InGaScY₃N₆ (space group No. 8) by PET-MAD-S 1.6 (machine-learned potential) (remark: doubtful: the cell and its end members may not have kept one structure) -> excess enthalpy over a mechanical mixture of Cm Y₃Sc₂InN₆ and Cm Y₃Ga₂InN₆ 8.177 meV/atom